{"compound": "FePdPtTiO6", "space_group": "Cccm", "method": "r2SCAN+U", "shear modulus [GPa]": 62, "Young modulus [GPa]": 168}